First-principles data

rev-vdW-DF2 gives the MoCl4 adsorbate on Mo(110) (remark: this method missed its lab check on binding energies; some starts fell apart, so it may be short-lived) an adsorption Gibbs free energy ΔG_ads(T, p) at T = 200 °C and p = 10 Pa, harmonic approximation of -4.30 eV, an adsorption Gibbs free energy ΔG_ads(T, p) at T = 300 °C and p = 10 Pa, harmonic approximation of -4.01 eV and an adsorption Gibbs free energy ΔG_ads(T, p) at T = 400 °C and p = 10 Pa, harmonic approximation of -3.73 eV.
r2SCAN+rVV10//rev-vdW-DF2 gives the SiCl(CH3)3 adsorbate on Ru(0001) (remark: the same calculation in rev-vdW-DF2 missed its lab check on binding energies) an adsorption Gibbs free energy ΔG_ads(T, p) at T = 200 °C and p = 10 Pa, harmonic approximation of 0.30 eV, an adsorption Gibbs free energy ΔG_ads(T, p) at T = 300 °C and p = 10 Pa, harmonic approximation of 0.54 eV and an adsorption Gibbs free energy ΔG_ads(T, p) at T = 400 °C and p = 10 Pa, harmonic approximation of 0.77 eV.